1. ScPd2Cd (Fm-3m, cubic): DFT (PBEsol) near-Fermi-level density of states (DOS, window half-width ≈ 0.2 eV) 0.578 states/eV per atom, mean Fermi velocity ⟨v_F⟩ 6.256 10⁵ m/s
2. Mg6Pd2AlGa (Pmm2), +0.5% uniaxial strain along [010]: LAK near-Fermi-level density of states (DOS, window half-width ≈ 0.2 eV) 0.333 states/eV per atom
3. Zr2FeIr2CoAl2 (P-4m2, tetragonal), ε_[001] = +1.5%, uniaxial: HSE06 hybrid DFT near-Fermi-level density of states (DOS, window half-width ≈ 0.2 eV) 0.110 states/eV per atom, spin polarization ratio near the Fermi energy 99.99 %, largest on-site spin moment 1.615 μB
4. HfTiZr4Sn4 (P4/m, tetragonal): r2SCAN meta-GGA (remark: doubtful) near-Fermi-level density of states (DOS, window half-width ≈ 0.2 eV) 0.818 states/eV per atom
5. W2MnTe4Se2 (P3m1, trigonal): r2SCAN+rVV10 (remark: not the ground state) near-Fermi-level density of states (DOS, window half-width ≈ 0.2 eV) 0.164 states/eV per atom, spin polarization ratio near the Fermi energy 89.36 %, largest on-site spin moment 3.632 μB
6. Sn2GeSi (R3m, rhombohedral): r2SCAN meta-GGA near-Fermi-level density of states (DOS, window half-width ≈ 0.2 eV) 0.081 states/eV per atom
7. Co5CuAl4 (P4/mmm, tetragonal), at 2.5 GPa: vdW-DF2 near-Fermi-level density of states (DOS, window half-width ≈ 0.2 eV) 0.648 states/eV per atom, largest on-site spin moment 0.000 μB
8. Ni3Cu2Co2 (C2/m, monoclinic): DFT-LDA near-Fermi-level density of states (DOS, window half-width ≈ 0.2 eV) 1.073 states/eV per atom, spin polarization ratio near the Fermi energy -66.12 %, largest on-site spin moment 1.560 μB
9. Sr2Pd3Sb4 (P-4m2): PBEsol+SOC near-Fermi-level density of states (DOS, window half-width ≈ 0.2 eV) 0.412 states/eV per atom
10. FeMg6Ge2 (P-62m, hexagonal): BEEF-vdW near-Fermi-level density of states (DOS, window half-width ≈ 0.2 eV) 0.401 states/eV per atom, spin polarization ratio near the Fermi energy -19.70 %, largest on-site spin moment 2.084 μB
11. Am2O2BrCl (P4mm, tetragonal), +3% (100) biaxial strain: mBEEF (remark: doubtful) near-Fermi-level density of states (DOS, window half-width ≈ 0.2 eV) 1.485 states/eV per atom, spin polarization ratio near the Fermi energy 100 %
12. Hf2MoSiC4 (P3m1): vdW-DF3-opt2 near-Fermi-level density of states (DOS, window half-width ≈ 0.2 eV) 0.361 states/eV per atom
13. Ba2Sr2Zn (I4/mmm, tetragonal), ε_[100] = +0.75%, uniaxial: r2SCAN meta-GGA near-Fermi-level density of states (DOS, window half-width ≈ 0.2 eV) 1.175 states/eV per atom, E(ε) − E(0) 0.208 meV per atom, uniaxial stress (+ tensile, − compressive) 0.170 GPa
14. Ag7Ga2 (P-3m1, trigonal): HSE06 hybrid DFT near-Fermi-level density of states (DOS, window half-width ≈ 0.2 eV) 0.227 states/eV per atom
15. TaSn2S2Se4 (P3m1): HSE06 hybrid DFT near-Fermi-level density of states (DOS, window half-width ≈ 0.2 eV) 0.190 states/eV per atom
16. TaNbVN3 (P3m1), +1.5% biaxial strain in the (0001) plane: DFT (PBEsol) near-Fermi-level density of states (DOS, window half-width ≈ 0.2 eV) 0.149 states/eV per atom, E(ε) − E(0) 10.20 meV per atom, half-trace of the in-plane stress tensor (compression negative) 11.06 GPa
17. Mg3TaO4 (Cmmm, orthorhombic): r2SCAN meta-GGA near-Fermi-level density of states (DOS, window half-width ≈ 0.2 eV) 0.314 states/eV per atom
18. Ti3PbO (Pm-3m, cubic), fixed Ti3SnO cell: r2SCAN meta-GGA near-Fermi-level density of states (DOS, window half-width ≈ 0.2 eV) 0.695 states/eV per atom, spin polarization ratio near the Fermi energy -3.39 %, largest on-site spin moment 0.973 μB
19. Co5Fe (Cmmm, orthorhombic): BLYP near-Fermi-level density of states (DOS, window half-width ≈ 0.2 eV) 1.013 states/eV per atom, spin polarization ratio near the Fermi energy -69.86 %, largest on-site spin moment 2.591 μB
20. Pt5Zn3 (Cmmm, orthorhombic), ε_[001] = +2%, uniaxial: DFT-LDA near-Fermi-level density of states (DOS, window half-width ≈ 0.2 eV) 0.530 states/eV per atom
21. V2Ni3Pd3 (Fmmm): r2SCAN meta-GGA near-Fermi-level density of states (DOS, window half-width ≈ 0.2 eV) 0.831 states/eV per atom, spin polarization ratio near the Fermi energy 90.06 %, polycrystalline shear modulus in the Voigt-Reuss-Hill approximation 77.20 GPa, Young's modulus (Voigt–Reuss–Hill average) 204.2 GPa, largest on-site spin moment 1.533 μB, Poisson's ratio ν_H in the Hill approximation 0.323
22. AlGa3Te6 (R-3): SG4 near-Fermi-level density of states (DOS, window half-width ≈ 0.2 eV) 0.400 states/eV per atom
23. Pt2FePd (Imm2, orthorhombic), fixed Pt2FeCo cell: HSEsol near-Fermi-level density of states (DOS, window half-width ≈ 0.2 eV) 0.360 states/eV per atom, spin polarization ratio near the Fermi energy -29.66 %, largest on-site spin moment 3.615 μB
24. Y3CoZn2 (P4/mmm, tetragonal), at 2 GPa: r2SCAN meta-GGA (remark: doubtful: the average over energy may be far from the value at the Fermi level itself, and can even change the other way) near-Fermi-level density of states (DOS, window half-width ≈ 0.2 eV) 0.631 states/eV per atom
25. Sn2Te3 (R-3m, rhombohedral), +1.2% (0001) biaxial strain: r2SCAN meta-GGA near-Fermi-level density of states (DOS, window half-width ≈ 0.2 eV) 0.490 states/eV per atom
26. IrPtCuAl3 (Pmm2): HSE06 hybrid DFT near-Fermi-level density of states (DOS, window half-width ≈ 0.2 eV) 0.365 states/eV per atom
27. RuCu3Ga5 (I-4m2), on the lattice of RuCu3Al5: r2SCAN meta-GGA near-Fermi-level density of states (DOS, window half-width ≈ 0.2 eV) 0.434 states/eV per atom
28. GdNdO2 (R-3m, rhombohedral): rMS-RPBEl near-Fermi-level density of states (DOS, window half-width ≈ 0.2 eV) 0.606 states/eV per atom, mean Fermi velocity ⟨v_F⟩ 3.566 10⁵ m/s, spin polarization ratio near the Fermi energy 27.77 %, largest on-site spin moment 6.837 μB
29. LaYNi4Ga2 (P-6m2, hexagonal), +3.6% (0001) biaxial strain: HLE17 near-Fermi-level density of states (DOS, window half-width ≈ 0.2 eV) 0.708 states/eV per atom
30. NbTe3 (Cmcm): BEEF-vdW near-Fermi-level density of states (DOS, window half-width ≈ 0.2 eV) 0.480 states/eV per atom
31. ruthenia (P4_2/mnm, tetragonal), [100]–[001] shear strain: +2.25%: TPSS near-Fermi-level density of states (DOS, window half-width ≈ 0.2 eV) 0.542 states/eV per atom
32. PbSn2ZnTe4 (P4mm, tetragonal), at 8 GPa: MS-B86bl near-Fermi-level density of states (DOS, window half-width ≈ 0.2 eV) 0.235 states/eV per atom